DFT results

r²SCAN gives a Ga atom (with a share of the trapped electrons; neighbours O at 1.86, 1.87 and 1.99 Å; nearest metal Zn at 2.34 Å; 3.66 Å from the defect) at interstitial H (charge -1; as a hydroxyl; nearest metals Zn at 2.4 Å, Zn at 2.5 Å, Zn at 2.6 Å, In at 2.6 Å and Ga at 2.8 Å) in glassy InGaZnO4 (remark: such values missed their lab check; a learned potential made the glass; it may ionize in a larger cell; metals trap two of the electrons, and in HSE06 such forms are almost never as stable as charge +1) a ⁷¹Ga C_Q of 26.2 MHz and a ηQ of 0.41.
transition-state theory on optB88-vdW//r2SCAN+rVV10 gives the reaction Ta(NtBu)(NMe2)3 → Ta(NtBu)(NMe2)2* + NMe2* (Ta(NtBu)(NMe2)3 = (tert-butylimido)tris(dimethylamido)tantalum) at a full inhibitor layer of (dimethylamino)trimethylsilane (bound by SiMe3(NMe2) → SiC5H14N* + ½ H2; 1.9 per nm²) on clean (0001) facet of Ru (in-plane cell area 1.57 nm², pressure of the gas 10 Pa) (remark: not checked against measurements; from a constrained structure, not a true saddle; the inhibitors move aside, over an unknown barrier; with estimated vibrations) a log k (base 10, k in s⁻¹) for the surface reaction from the adsorbed state at 250 °C of -9.1.
transition-state theory on optB88-vdW//r2SCAN+rVV10 predicts that the reaction O-H* + Hf(MeCp)2Me(OMe) → O-Hf(MeCp)2Me* + MeOH (Hf(MeCp)2Me(OMe) = methoxo(methyl)bis(methylcyclopentadienyl)hafnium) at a full inhibitor layer of butylphosphonic acid (bound by BuPO3H2 + OH* → PC4H10O3* + H2O; 3.4 per nm²) on amorphous SiO2 with 4.1 OH per nm² (1.45 nm² cell, gas at 10 Pa) (remark: not checked against measurements; a higher saddle may lie on the way; a spectator ligand has slipped on or left its metal; an unconfirmed saddle; one patch of a glass that a learned potential made; the separated products may be too high; the slab has a lower form; with estimated vibrations) has a lg(r_net / s⁻¹) per site, competing pathways excluded, T = 150 °C of -30.0, a lg(r_net / s⁻¹) per site, competing pathways excluded, T = 250 °C of -25.2 and a lg(r_net / s⁻¹) per site, competing pathways excluded, T = 350 °C of -21.9.